Computed values

At the r²SCAN level, the (110) InCu2SeS2 surface (space group Cc, monoclinic) (top layer half a plane of S, then Cu and S and, on the other side, top layer half a plane of S, then CuSe) shows an average surface energy of 0.55 J m-2 and a tensile surface stress averaged over both faces and all in-plane directions of -0.1 N/m.

According to r2SCAN+U, MnBa2TeO6 (space group Fm-3m, cubic) has a formation energy relative to the convex hull of 0.0 meV atom⁻¹, a crystal density of 6.59 g/cm^3 and a formation energy per atom including spin-orbit coupling of -2.407 eV/atom.

According to r2SCAN+rVV10, Pb2SeBr2 (space group R-3m) has a formation energy relative to the convex hull of 34 meV atom⁻¹, a cohesion energy of 3.24 eV/atom, a crystal density of 6.67 g/cm^3 and a formation energy per atom including spin-orbit coupling of -0.767 eV/atom.

According to r²SCAN, the (10-10) A-type lanthanum oxide surface (top layer half a plane of O, then LaO) has a depth of empty surface states below the conduction band minimum of 0.76 eV and an average surface stress (f_xx + f_yy)/2 (positive in tension) of -0.3 N/m.

According to r²SCAN, a neutral Ir vacancy in CrIr3 (space group Pm-3m) (Ir-rich) has a formation energy of the unrelaxed defect of 2.84 eV and a change in total magnetic moment of 0.9 μ_B.

According to r2SCAN with HSE06 band edges, Zr_La in La3Ba4F17 (space group P1, triclinic) (Wyckoff site 1a, x = 0.2, y = 0.89, z = 0.35) has a number of unpaired electrons (q = +1) of 0.00, a number of unpaired electrons (q = 0) of 1, a number of unpaired electrons (q = -1) of 0.00 and a number of unpaired electrons (q = -2) of 1.

At the r2SCAN+rVV10 level, CuSr2Si (space group R3m, rhombohedral) shows a single-layer thickness (outermost atoms, center to center) of 3.92 angstrom, a layer strain upon isolation from the bulk of 1.9 %, a stacking period per layer in the parent crystal of 8.15 angstrom and a shortest distance between atoms in adjacent layers of 4.68 angstrom.

According to r2SCAN+rVV10, the (100) surface of Sr3AlAs3 (space group Cmce) (ending in 2 Sr over 2 As, from the bulk band edges) has an E_vac − E_CBM of 2.3 eV.

According to r2SCAN with HSE06 band edges, Sb_Ge in Mg2GeO4 (magnesium orthogermanate) (space group Pnma, orthorhombic) has a number of unpaired electrons (q = +1) of 0.00, a number of unpaired electrons (q = 0) of 1 and a number of unpaired electrons (q = -1) of 0.00.

At the HSE06 level, a Cl_S-Re_Mo pair in molybdenite (molybdenum disulfide) (space group P63/mmc, hexagonal) (remark: the donor level of Re_Mo is probably too deep) shows a binding energy of the complex (positive means attraction) for Fermi level at the valence band maximum of -0.72 eV, a binding energy of the complex (positive means attraction) for Fermi level in the middle of the gap of 0.03 eV, a binding energy of the complex (positive means attraction) for Fermi level at the conduction band minimum of 0.49 eV and a binding energy of the complex (positive means attraction) for neutral pair from neutral constituents of 0.49 eV.

At the r2SCAN+rVV10 level, a randomly mixed alloy of WxCr1−xTe2 (x = 0.625) (space group P63/mmc, hexagonal) shows a mean magnitude of m_s(W) inside atomic spheres of 0.06 μ_B and a mean magnitude of m_s(Cr) inside atomic spheres of 2.62 μ_B.

According to r²SCAN, the (31-3) Nb7P4 surface (space group C2/m, monoclinic) (top layer NbP, then P) has an average surface stress (f_xx + f_yy)/2 (positive in tension) of 1.6 N/m.